Relaxed structures from a DFT study of the bcc W(110) / 7 atomic planes of N-terminated rock-salt TaN(111) / bcc W(110) junction

They can include metastable forms and reference structures, such as a clean host or a free molecule. Learned potentials proposed many of the starting structures, and made any amorphous part.

The stack (N20Ta15W60), relaxed in r2SCAN under constraints:
95
Lattice="5.4542 0 0 -2.7271 7.7657 0 0 0 42" pbc="T T F"
W 1.227 0.647 5.316
W 3.954 0.647 5.316
W 0.318 3.236 5.316
W 3.045 3.236 5.316
W -0.591 5.824 5.316
W 2.136 5.824 5.316
W -0.591 1.941 7.563
W 2.136 1.941 7.563
W -1.5 4.53 7.563
W 1.227 4.53 7.563
W -2.409 7.119 7.563
W 0.318 7.119 7.563
W 1.231 0.646 9.806
W 3.953 0.652 9.807
W 0.317 3.241 9.822
W 3.044 3.238 9.815
W -0.591 5.82 9.802
W 2.135 5.821 9.82
W -0.583 1.951 12.038
W -2.407 7.108 12.03
W 0.325 7.113 12.027
W 2.135 1.958 12.058
W -1.53 4.518 12.087
W 1.226 4.537 12.091
W 3.958 0.577 14.154
W 1.275 0.708 14.249
W -0.665 5.831 14.201
W 3.053 3.215 14.322
W 0.302 3.282 14.338
W 2.102 5.862 14.457
N 1.626 4.015 15.898
N 4.288 2.856 16.061
N 1.567 7.282 16.081
N 1.261 1.054 16.244
N -1.461 5.802 16.177
Ta 3.224 1.159 16.746
Ta 0.457 5.663 16.836
Ta 0.519 2.737 17.323
Ta 3.206 4.173 17.362
Ta -2.178 7.318 17.439
N -0.259 7.315 18.321
N 4.933 1.112 18.449
N 2.358 2.408 18.381
N -0.372 4.455 18.471
N 2.235 5.786 18.505
Ta 4.116 2.751 19.568
Ta 1.444 4.14 19.621
Ta 1.219 7.259 19.745
Ta 1.377 1.066 19.752
Ta -1.312 5.874 19.798
N 3.282 1.151 20.863
N 0.328 2.661 20.946
N 3.297 4.288 21.024
N -2.446 7.444 20.984
N 0.656 5.578 21.076
Ta 2.279 2.638 22.001
Ta -0.428 7.269 22.038
Ta 2.531 5.873 22.391
Ta -0.241 1.129 22.53
Ta -0.252 4.081 22.59
N 3.952 2.591 23.096
N 1.274 7.389 23.233
N 1.709 1.075 23.308
N 1.702 4.182 23.532
N -0.923 5.845 23.542
W 1.391 2.431 24.906
W -0.438 7.615 24.943
W 3.137 5.031 25.021
W 4.177 2.454 25.108
W 0.411 4.995 25.128
W 2.195 7.571 25.081
W 0.479 1.138 27.266
W 3.176 1.139 27.263
W -0.439 3.738 27.279
W 2.275 3.718 27.293
W -1.364 6.323 27.278
W 1.362 6.31 27.289
W 1.363 2.431 29.516
W 4.094 2.424 29.531
W 0.456 5.02 29.528
W 3.189 5.016 29.519
W -0.452 7.609 29.515
W 2.275 7.612 29.515
W 0.458 1.139 31.77
W 3.185 1.139 31.77
W -0.451 3.726 31.77
W 2.276 3.726 31.77
W -1.36 6.315 31.77
W 1.367 6.315 31.77
W 1.367 2.432 34.016
W 4.094 2.432 34.016
W 0.458 5.021 34.016
W 3.185 5.021 34.016
W -0.451 7.609 34.016
W 2.276 7.609 34.016

The stack (N20Ta15W60), relaxed in r2SCAN under constraints:
95
Lattice="5.4542 0 0 -2.7271 7.7657 0 0 0 42" pbc="T T F"
W -0.364 1.035 5.122
W 2.363 1.035 5.122
W -1.273 3.624 5.122
W 1.454 3.624 5.122
W -2.182 6.213 5.122
W 0.545 6.213 5.122
W 0.545 2.33 7.368
W 3.273 2.33 7.368
W -0.364 4.918 7.368
W 2.363 4.918 7.368
W -1.273 7.507 7.368
W 1.454 7.507 7.368
W -0.356 1.025 9.614
W 2.362 1.036 9.611
W 1.448 3.627 9.611
W 4.178 3.628 9.623
W 0.547 6.21 9.621
W 3.272 6.21 9.619
W 3.28 2.333 11.804
W 0.547 2.328 11.868
W -0.353 4.925 11.865
W 2.332 4.927 11.895
W -1.267 7.47 11.872
W 1.46 7.524 11.865
W 2.375 1.06 13.983
W 4.15 3.596 14.039
W 3.249 6.198 14.019
W -0.353 1.025 14.093
W 1.427 3.589 14.085
W 0.567 6.213 14.289
N 0.343 6.273 16.366
Ta 2.334 0.324 16.522
Ta -0.475 4.486 16.482
N 0.576 0.109 17.373
N 3.408 1.739 17.419
N 0.707 3.162 17.355
N 3.287 4.789 17.456
Ta 2.408 3.174 18.287
Ta -0.253 1.607 18.562
Ta 2.771 6.355 18.611
N 4.217 0.101 19.564
N 4.265 3.17 19.735
N 1.558 1.827 19.814
N 1.705 4.833 19.79
N -1.138 6.334 19.844
Ta 0.597 0.155 20.926
Ta 0.715 6.523 20.889
Ta 3.582 1.591 21.048
Ta 0.665 3.417 20.972
Ta 3.533 4.61 21.057
N 2.532 6.266 22.139
N 2.437 0.161 22.186
N -0.214 1.729 22.19
N 2.534 3.206 22.214
N -0.168 4.936 22.219
Ta 1.383 1.753 23.333
Ta 1.551 4.877 23.501
Ta -1.096 6.358 23.56
N 0.836 0.197 24.549
N 0.822 3.286 24.499
N 0.676 6.388 24.513
N 3.37 4.937 24.553
Ta 4.514 0.022 25.4
Ta -0.917 3.585 25.428
N 3.707 1.806 25.509
W 3.514 1.875 27.618
W 2.65 4.494 27.814
W -1.022 7.068 27.806
W 0.83 1.899 27.873
W -0.077 4.492 27.86
W 1.705 7.023 27.915
W -0.109 0.618 30.026
W 2.62 0.566 30.031
W -1.023 3.164 30.033
W 1.744 3.161 30.004
W -1.922 5.761 30.029
W 0.799 5.755 30.094
W 0.807 1.879 32.278
W 3.532 1.879 32.277
W -0.1 4.461 32.276
W 2.631 4.462 32.287
W -1.02 7.064 32.283
W 1.716 7.054 32.287
W -0.102 0.582 34.53
W 2.624 0.582 34.53
W -1.012 3.171 34.53
W 1.715 3.171 34.53
W -1.921 5.759 34.53
W 0.806 5.759 34.53
W 0.806 1.876 36.776
W 3.533 1.876 36.776
W -0.103 4.465 36.776
W 2.624 4.465 36.776
W -1.012 7.054 36.776
W 1.715 7.054 36.776

The stack (N20Ta15W60), relaxed in r2SCAN under constraints:
95
Lattice="5.4542 0 0 -2.7271 7.7657 0 0 0 42" pbc="T T F"
W -0.364 1.035 5.122
W 2.363 1.035 5.122
W -1.273 3.624 5.122
W 1.454 3.624 5.122
W -2.182 6.213 5.122
W 0.545 6.213 5.122
W 0.545 2.33 7.368
W 3.273 2.33 7.368
W -0.364 4.918 7.368
W 2.363 4.918 7.368
W -1.273 7.507 7.368
W 1.454 7.507 7.368
W -0.362 1.039 9.626
W 2.365 1.038 9.619
W 1.458 3.618 9.617
W 4.18 3.625 9.609
W -2.183 6.217 9.616
W 0.544 6.219 9.618
W -0.36 4.901 11.828
W 2.383 4.926 11.842
W 0.521 2.33 11.855
W 3.28 2.313 11.88
W -1.296 7.507 11.878
W 1.455 7.52 11.859
W 2.315 1.018 14.044
W 1.511 3.607 14.042
W 0.557 6.169 14.023
W -1.228 3.701 14.097
W -2.187 6.251 14.06
W 5.036 1.031 14.306
Ta 3.323 2.468 16.401
Ta 0.708 4.088 16.54
Ta 0.725 7.159 16.493
N 4.663 0.985 16.589
N -1.24 4.183 16.777
N 1.675 5.631 17.247
N -1.085 7.164 17.23
N 1.587 2.507 17.285
Ta 3.467 5.653 18.231
Ta 0.782 0.962 18.349
N -0.252 2.407 19.485
N 2.515 7.185 19.45
N 2.446 0.91 19.568
N 2.61 4.091 19.56
N -0.376 5.579 19.609
Ta -0.991 3.908 20.564
Ta 1.582 2.58 20.686
Ta 1.707 5.65 20.664
Ta 4.113 0.857 20.764
Ta -1.259 7.234 20.904
N 0.592 0.979 21.681
N 3.385 2.547 21.812
N 0.697 4.082 21.894
N 3.406 5.494 21.943
N 0.634 7.109 21.951
Ta -0.143 5.586 23.103
Ta 2.577 3.927 23.242
N 1.594 5.47 24.216
N 1.602 2.458 24.257
N -1.183 3.989 24.273
N -1.056 6.928 24.459
Ta 2.415 0.866 25.051
N 4.399 0.866 25.224
Ta -0.125 2.674 25.218
Ta 2.584 6.815 25.217
W 4.163 0.983 27.472
W 1.445 0.98 27.574
W 3.27 3.575 27.604
W -0.409 6.157 27.552
W 0.538 3.594 27.688
W 2.313 6.101 27.738
W -0.395 2.251 29.832
W 2.369 2.272 29.819
W -1.3 4.861 29.829
W 0.498 7.438 29.816
W -2.217 7.464 29.845
W 1.413 4.855 29.89
W 1.426 0.978 32.076
W 4.15 0.977 32.078
W 0.517 3.563 32.08
W 3.249 3.558 32.08
W -0.397 6.16 32.085
W 2.336 6.158 32.084
W -0.391 2.272 34.329
W 2.336 2.272 34.329
W -1.3 4.861 34.329
W 1.427 4.861 34.329
W -2.209 7.45 34.329
W 0.518 7.45 34.329
W 1.427 0.978 36.576
W 4.154 0.978 36.576
W 0.518 3.567 36.576
W 3.245 3.567 36.576
W -0.391 6.155 36.576
W 2.336 6.155 36.576

The stack (N20Ta15W60), relaxed in r2SCAN under constraints:
95
Lattice="5.4542 0 0 -2.7271 7.7657 0 0 0 42" pbc="T T F"
W 1.909 1.294 4.895
W 4.636 1.294 4.895
W 1 3.883 4.895
W 3.727 3.883 4.895
W 0.091 6.471 4.895
W 2.818 6.471 4.895
W 1 0 7.141
W 3.727 0 7.141
W 0.091 2.589 7.141
W 2.818 2.589 7.141
W -0.818 5.177 7.141
W 1.909 5.177 7.141
W 1.908 1.293 9.39
W 4.637 1.292 9.396
W 0.996 3.885 9.385
W 3.726 3.881 9.388
W 0.091 6.473 9.393
W 2.814 6.473 9.391
W 0.07 2.572 11.641
W 2.803 2.597 11.605
W -0.811 5.187 11.617
W 1.9 5.179 11.619
W -1.707 7.759 11.631
W 3.742 0.014 11.663
W 1.91 1.31 13.847
W 3.693 3.841 13.829
W 4.646 1.3 13.904
W 1 3.892 13.861
W 0.11 6.428 13.938
W 2.846 6.496 13.853
Ta -0.698 4.296 16.224
N 0.021 6.2 16.154
Ta 1.989 2.857 16.337
Ta 1.975 5.888 16.291
Ta -1.135 7.752 16.255
N 2.984 4.378 17.123
N 0.139 2.733 17.151
N 2.701 1.249 17.338
N 2.657 7.446 17.349
Ta 4.533 1.299 17.978
N 4.542 1.376 19.891
N 1.728 2.899 20.107
N -0.952 4.499 20.113
N 1.773 6.025 20.131
N -0.989 7.593 20.137
Ta 3.524 3.041 20.989
Ta 0.99 1.361 21.064
Ta 0.882 4.526 21.15
Ta 0.8 7.451 21.063
Ta -1.852 5.962 21.163
N 2.668 4.449 22.125
N 2.798 1.388 22.213
N -0.054 6.029 22.154
N -0.172 2.799 22.262
N 2.547 7.748 22.279
Ta 4.461 1.421 23.417
N 0.741 1.423 24.737
N 3.57 2.909 24.747
N 0.683 7.679 24.789
N -2.095 6.06 24.871
Ta -1.119 7.64 25.545
Ta -1.171 4.474 25.617
Ta 1.86 2.723 25.656
Ta 1.571 6.224 25.701
N 0.788 4.363 25.78
W 4.361 1.507 28.041
W 0.718 4.141 28.029
W 1.647 1.486 28.126
W 3.437 4.086 28.123
W -0.159 6.69 28.122
W 2.591 6.724 28.143
W 3.482 0.228 30.33
W -0.187 2.789 30.303
W 2.535 2.801 30.341
W 0.74 0.206 30.365
W -1.069 5.387 30.354
W 1.641 5.375 30.353
W 1.644 1.507 32.58
W 4.37 1.509 32.578
W 0.736 4.092 32.579
W 3.467 4.091 32.58
W -0.17 6.68 32.583
W 2.556 6.684 32.584
W 0.736 0.211 34.829
W 3.463 0.211 34.829
W -0.173 2.799 34.829
W 2.554 2.799 34.829
W -1.082 5.388 34.829
W 1.645 5.388 34.829
W 1.645 1.505 37.076
W 4.372 1.505 37.076
W 0.736 4.094 37.076
W 3.463 4.094 37.076
W -0.173 6.682 37.076
W 2.554 6.682 37.076

The stack (N20Ta15W60), relaxed in r2SCAN under constraints:
95
Lattice="5.4542 0 0 -2.7271 7.7657 0 0 0 42" pbc="T T F"
W 1.801 1.294 6.5
W 4.528 1.294 6.5
W 0.892 3.883 6.5
W 3.619 3.883 6.5
W -0.017 6.471 6.5
W 2.71 6.471 6.5
W 0.892 0 8.746
W 3.619 0 8.746
W -0.017 2.589 8.746
W 2.71 2.589 8.746
W -0.926 5.177 8.746
W 1.801 5.177 8.746
W 1.802 1.297 10.988
W 4.527 1.295 11.001
W 0.893 3.875 10.992
W 3.615 3.884 11
W -0.016 6.47 10.994
W 2.709 6.471 10.996
W 3.606 0.003 13.23
W -0.013 2.589 13.219
W 2.714 2.599 13.25
W -0.91 5.173 13.236
W 1.807 5.192 13.242
W -1.843 7.756 13.236
W 2.703 6.453 15.423
W 4.477 1.241 15.451
W 1.684 1.292 15.472
W 0.979 3.929 15.473
W 3.713 3.851 15.467
W -0.054 6.505 15.511
N 1.444 7.344 17.011
N 4.042 2.585 17.112
N -1.403 5.885 17.068
N 1.306 1.163 17.448
N 1.284 4.177 17.442
Ta -0.594 4.237 18.345
Ta 4.892 1.13 18.434
Ta 2.294 5.765 18.39
Ta -0.421 7.36 18.406
Ta 2.289 2.674 18.481
N 4.09 2.688 19.687
N -1.316 5.802 19.679
N 1.416 7.268 19.71
N 1.921 1.119 20.032
N 1.9 4.229 20.019
Ta -2.138 7.467 20.824
Ta 0.622 2.667 20.866
Ta 0.556 5.603 20.866
Ta 3.674 4.229 21.15
Ta 3.675 1.114 21.158
N 2.711 5.809 22.23
N -0.021 7.265 22.267
N 0.169 1.162 22.363
N 2.704 2.683 22.369
N 0.167 4.159 22.44
Ta 1.883 7.316 23.603
Ta 1.878 1.091 23.671
Ta -0.843 2.641 23.711
Ta 1.883 4.214 23.733
Ta -0.815 5.757 23.666
N 2.832 5.804 24.736
N 0.084 1.029 24.784
N 0.092 7.343 24.892
N 2.726 2.601 25.079
N 0.09 4.209 25.058
W 2.365 0.902 26.607
W 4.154 3.45 26.623
W 0.343 6.052 26.59
W 5.122 0.888 26.714
W 1.414 3.484 26.694
W 3.109 6.015 26.7
W 0.496 2.18 28.887
W 3.213 2.164 28.891
W 2.278 4.741 28.884
W -0.445 4.76 28.893
W -1.336 7.344 28.904
W 1.37 7.334 28.886
W 2.294 0.874 31.124
W 5.019 0.869 31.135
W 1.386 3.463 31.135
W 4.112 3.463 31.126
W 0.479 6.048 31.127
W 3.202 6.058 31.137
W 0.475 2.168 33.38
W 3.202 2.168 33.38
W -0.434 4.756 33.38
W 2.293 4.756 33.38
W -1.343 7.345 33.38
W 1.384 7.345 33.38
W 2.293 0.873 35.626
W 5.021 0.873 35.626
W 1.384 3.462 35.626
W 4.112 3.462 35.626
W 0.475 6.05 35.626
W 3.203 6.05 35.626

The stack (N20Ta15W60), relaxed in r2SCAN under constraints:
95
Lattice="5.4542 0 0 -2.7271 7.7657 0 0 0 42" pbc="T T F"
W 0.909 1.294 4.415
W 3.636 1.294 4.415
W 0 3.883 4.415
W 2.727 3.883 4.415
W -0.909 6.471 4.415
W 1.818 6.471 4.415
W 0 0 6.661
W 2.727 0 6.661
W -0.909 2.589 6.661
W 1.818 2.589 6.661
W -1.818 5.177 6.661
W 0.909 5.177 6.661
W 0.911 1.295 8.915
W 3.635 1.304 8.903
W -0.001 3.884 8.916
W 2.726 3.881 8.913
W -0.908 6.473 8.905
W 1.813 6.476 8.912
W 5.45 0.009 11.144
W -1.816 5.185 11.143
W -0.904 2.586 11.164
W 1.797 2.589 11.163
W 0.913 5.169 11.155
W -0.012 7.752 11.153
W 3.547 1.275 13.34
W -0.866 6.497 13.303
W 2.817 3.917 13.351
W 1.865 6.464 13.432
W 0.892 1.299 13.507
W -0.013 3.885 13.469
N 0.454 5.63 14.871
N -2.147 7.297 14.889
N 0.593 2.666 15.099
N 3.691 4.107 15.212
N 3.789 1.187 15.346
Ta -0.173 7.433 15.847
Ta 2.509 2.616 15.963
Ta 2.451 5.624 16.078
Ta 0.053 1.08 16.404
Ta -0.037 4.206 16.39
N -1.117 5.85 17.324
N 1.661 7.19 17.338
N 2.048 1.081 17.522
N 2 4.062 17.536
N 4.503 2.641 17.579
Ta 0.791 5.632 18.598
Ta 0.965 2.587 18.683
Ta -1.821 7.317 18.703
Ta 3.883 0.977 18.776
Ta 3.804 4.218 18.873
N 2.62 5.641 19.814
N 0.03 7.328 19.887
N 2.832 2.561 19.988
N 0.174 1.288 20.135
N 0.21 4.063 20.138
Ta 2.032 7.269 21.049
Ta -0.851 5.81 21.08
Ta 2.039 4.224 21.38
Ta 1.86 1.25 21.508
Ta 4.436 2.782 21.555
N 3.744 0.92 22.102
N 0.972 5.869 22.148
N -1.765 7.317 22.377
N 0.872 2.753 22.601
N -1.505 4.561 22.693
W 2.427 3.487 23.984
W 0.743 0.943 24.088
W 3.446 0.959 24.142
W -1.218 6.113 24.125
W 1.406 6.086 24.12
W -0.306 3.53 24.219
W 2.47 7.418 26.348
W 1.572 2.24 26.363
W 4.289 2.258 26.353
W 0.642 4.827 26.361
W 3.354 4.842 26.353
W -0.264 7.427 26.377
W 0.637 0.945 28.592
W 3.369 0.939 28.607
W -0.269 3.534 28.602
W 2.462 3.531 28.6
W -1.175 6.124 28.598
W 1.555 6.125 28.606
W 1.554 2.24 30.849
W 4.281 2.24 30.849
W 0.645 4.828 30.849
W 3.372 4.828 30.849
W -0.264 7.417 30.849
W 2.463 7.417 30.849
W 0.645 0.945 33.095
W 3.372 0.945 33.095
W -0.264 3.534 33.095
W 2.463 3.534 33.095
W -1.173 6.122 33.095
W 1.554 6.122 33.095

The stack (N20Ta15W60), relaxed in r2SCAN under constraints:
95
Lattice="5.4542 0 0 -2.7271 7.7657 0 0 0 42" pbc="T T F"
W 0.909 1.294 5.454
W 3.636 1.294 5.454
W 0 3.883 5.454
W 2.727 3.883 5.454
W -0.909 6.471 5.454
W 1.818 6.471 5.454
W 0 0 7.7
W 2.727 0 7.7
W -0.909 2.589 7.7
W 1.818 2.589 7.7
W -1.818 5.177 7.7
W 0.909 5.177 7.7
W 3.637 1.305 9.942
W -0.906 6.474 9.945
W 0.911 1.297 9.954
W 0.002 3.883 9.954
W 2.73 3.881 9.951
W 1.814 6.476 9.95
W 5.444 0.01 12.185
W -0.902 2.586 12.207
W 1.801 2.588 12.204
W -1.808 5.184 12.177
W 0.921 5.169 12.185
W -0.016 7.758 12.193
W -0.882 6.493 14.331
W 3.526 1.28 14.394
W 2.85 3.925 14.402
W 0.864 1.295 14.545
W 0.057 3.902 14.492
W 1.852 6.465 14.454
N 0.379 5.624 15.91
N -2.22 7.246 15.922
N 0.483 2.636 16.165
N 3.554 4.128 16.346
N 3.684 1.125 16.408
Ta -0.307 7.396 16.935
Ta 2.398 2.596 16.968
Ta 2.314 5.606 17.111
Ta -0.039 1.016 17.438
Ta -0.12 4.23 17.45
N -1.192 5.834 18.41
N 1.954 1.1 18.515
N 1.613 7.181 18.464
N 4.49 2.618 18.635
N 1.861 3.981 18.629
Ta 0.745 5.629 19.7
Ta -1.917 7.327 19.737
Ta 3.686 1.031 19.808
Ta 0.85 2.408 19.855
Ta 3.635 4.193 19.894
N -0.096 7.222 20.922
N 2.499 5.806 20.987
N 2.746 2.627 21.063
N 0.205 4.057 21.08
N -0.184 0.805 21.173
Ta -0.977 5.587 22.114
Ta 1.771 1.036 22.15
Ta -0.787 2.551 22.282
Ta 2.014 4.206 22.508
Ta 1.962 7.176 22.757
N 3.528 1.011 23.203
N 0.753 5.651 23.215
N -1.542 7.201 23.418
N 0.986 2.481 23.608
N 3.952 4.064 23.627
W 0.713 0.668 25.118
W 2.398 3.259 25.134
W -1.334 5.79 25.057
W 3.473 0.68 25.212
W -0.32 3.216 25.243
W 1.413 5.78 25.173
W 1.536 1.934 27.413
W 4.266 1.95 27.397
W 0.586 4.524 27.389
W 3.316 4.535 27.403
W -0.307 7.117 27.377
W 2.443 7.12 27.383
W 0.609 0.648 29.633
W 3.336 0.638 29.643
W -0.301 3.238 29.642
W 2.431 3.238 29.632
W -1.21 5.828 29.625
W 1.515 5.831 29.64
W 1.518 1.942 31.886
W 4.245 1.942 31.886
W 0.609 4.53 31.886
W 3.336 4.53 31.886
W -0.3 7.119 31.886
W 2.427 7.119 31.886
W 0.609 0.647 34.132
W 3.336 0.647 34.132
W -0.3 3.236 34.132
W 2.427 3.236 34.132
W -1.209 5.824 34.132
W 1.518 5.824 34.132

One of the parted halves (W30), relaxed in r2SCAN with the first 12 atoms held:
30
Lattice="5.4542 0 0 -2.7271 7.7657 0 0 0 42" pbc="T T F"
W 0.909 1.294 5.454
W 3.636 1.294 5.454
W 0 3.883 5.454
W 2.727 3.883 5.454
W -0.909 6.471 5.454
W 1.818 6.471 5.454
W 0 0 7.7
W 2.727 0 7.7
W -0.909 2.589 7.7
W 1.818 2.589 7.7
W -1.818 5.177 7.7
W 0.909 5.177 7.7
W 0.909 1.295 9.949
W 3.636 1.295 9.949
W 0 3.884 9.949
W 2.728 3.884 9.949
W -0.909 6.472 9.949
W 1.818 6.472 9.949
W 0.001 0.002 12.201
W 2.728 0.002 12.201
W -0.908 2.59 12.201
W 1.819 2.59 12.201
W -1.817 5.179 12.201
W 0.91 5.179 12.201
W 0.91 1.297 14.372
W 3.637 1.297 14.372
W 0.001 3.885 14.372
W 2.728 3.885 14.372
W -0.907 6.474 14.372
W 1.82 6.474 14.372

One of the parted halves (N20Ta15W30), relaxed in r2SCAN with the first 12 atoms held:
65
Lattice="5.4542 0 0 -2.7271 7.7657 0 0 0 42" pbc="T T F"
W 1.552 2.24 31.889
W 4.279 2.24 31.889
W 0.643 4.828 31.889
W 3.37 4.828 31.889
W -0.266 7.417 31.889
W 2.461 7.417 31.889
W 0.643 0.945 34.135
W 3.37 0.945 34.135
W -0.266 3.534 34.135
W 2.461 3.534 34.135
W -1.175 6.122 34.135
W 1.552 6.122 34.135
N 3.722 1.04 16.239
N 1.031 2.578 16.216
N 3.76 4.115 16.24
N 1.075 5.701 16.234
N -1.701 7.295 16.211
Ta 0.063 1.067 16.976
Ta 2.762 2.611 17.026
Ta 2.898 5.68 17.014
Ta 0.139 7.135 17.147
Ta 0.095 4.199 17.385
N 1.915 7.242 18.431
N 1.966 1.117 18.547
N -0.728 2.508 18.478
N 2.075 4.091 18.505
N -0.946 5.895 18.473
Ta 3.967 4.21 19.706
Ta 0.925 5.619 19.683
Ta 3.942 1.045 19.816
Ta -1.834 7.398 19.823
Ta 1.01 2.626 19.866
N 2.781 5.56 20.888
N 0.086 7.375 20.923
N 2.956 2.63 21.009
N 0.128 1.294 21.227
N 0.131 4.062 21.232
Ta -0.784 5.811 22.116
Ta 2.065 7.267 22.077
Ta 2.038 4.162 22.407
Ta 1.881 1.21 22.461
Ta 4.435 2.706 22.696
N 3.731 0.86 23.168
N 1.044 5.847 23.182
N -1.751 7.298 23.431
N 0.893 2.741 23.653
N -1.544 4.55 23.717
W 2.42 3.478 25.034
W 0.754 0.954 25.092
W 3.443 0.955 25.191
W -1.207 6.113 25.16
W 1.4 6.08 25.166
W -0.311 3.533 25.265
W 1.569 2.236 27.4
W 4.289 2.253 27.396
W 0.641 4.823 27.407
W 3.352 4.839 27.394
W -0.268 7.423 27.416
W 2.47 7.414 27.38
W 0.635 0.943 29.633
W 3.369 0.936 29.646
W -0.269 3.531 29.643
W 2.462 3.528 29.639
W -1.177 6.123 29.638
W 1.554 6.123 29.644

One of the parted halves (N20Ta15W30), relaxed in r2SCAN with the first 12 atoms held:
65
Lattice="5.4542 0 0 -2.7271 7.7657 0 0 0 42" pbc="T T F"
W 0.909 1.294 5.454
W 3.636 1.294 5.454
W 0 3.883 5.454
W 2.727 3.883 5.454
W -0.909 6.471 5.454
W 1.818 6.471 5.454
W 0 0 7.7
W 2.727 0 7.7
W -0.909 2.589 7.7
W 1.818 2.589 7.7
W -1.818 5.177 7.7
W 0.909 5.177 7.7
W 3.637 1.304 9.942
W 2.73 3.881 9.95
W -0.906 6.474 9.944
W 0.911 1.296 9.957
W 0.003 3.882 9.953
W 1.815 6.477 9.953
W 5.441 0.01 12.191
W -0.905 2.584 12.202
W 1.802 2.591 12.201
W -1.811 5.188 12.171
W 0.921 5.172 12.185
W -0.017 7.756 12.195
W -0.896 6.484 14.327
W 3.519 1.289 14.385
W 2.847 3.937 14.396
W 0.062 3.89 14.461
W 1.857 6.499 14.511
W 0.857 1.299 14.563
N 0.346 5.507 15.862
N -2.167 7.294 15.975
N 0.439 2.673 16.189
N 3.663 1.219 16.394
N 3.435 4.2 16.366
Ta -0.185 7.362 16.809
Ta 2.348 2.637 16.907
Ta 2.24 5.736 17.18
Ta -0.161 1.122 17.531
Ta -0.239 4.275 17.485
N 1.824 1.057 18.323
N -1.257 5.927 18.418
N 1.748 4.078 18.607
N 1.569 7.277 18.589
N 4.361 2.644 18.72
Ta -1.953 7.424 19.748
Ta 3.282 1.06 19.78
Ta 0.835 2.465 19.775
Ta 0.586 5.701 19.765
Ta 3.561 4.285 19.888
N 2.425 5.822 21.029
N -0.236 1.061 21.115
N 2.554 2.616 21.127
N 0.036 4.072 21.08
N -0.194 7.382 21.105
Ta -1.107 5.707 22.163
Ta 4.386 2.754 22.364
Ta 1.736 7.304 22.546
Ta 1.592 4.24 22.574
Ta 1.719 1.091 22.665
N 3.433 4.211 23.301
N 0.723 5.793 23.31
N 3.505 1.109 23.369
N 0.746 2.627 23.382
N -1.975 7.314 23.358

One of the parted halves (W30), relaxed in r2SCAN with the first 12 atoms held:
30
Lattice="5.4542 0 0 -2.7271 7.7657 0 0 0 42" pbc="T T F"
W 1.552 2.24 31.889
W 4.279 2.24 31.889
W 0.643 4.828 31.889
W 3.37 4.828 31.889
W -0.266 7.417 31.889
W 2.461 7.417 31.889
W 0.643 0.945 34.135
W 3.37 0.945 34.135
W -0.266 3.534 34.135
W 2.461 3.534 34.135
W -1.175 6.122 34.135
W 1.552 6.122 34.135
W 0.643 0.945 25.217
W 3.37 0.945 25.216
W -0.265 3.534 25.216
W 2.462 3.534 25.217
W -1.175 6.122 25.216
W 1.552 6.122 25.216
W 1.552 2.239 27.388
W 4.279 2.239 27.388
W 0.644 4.828 27.388
W 3.371 4.828 27.388
W -0.266 7.417 27.388
W 2.461 7.417 27.388
W 0.643 0.945 29.64
W 3.37 0.945 29.64
W -0.266 3.534 29.64
W 2.461 3.534 29.64
W -1.175 6.122 29.64
W 1.552 6.122 29.64
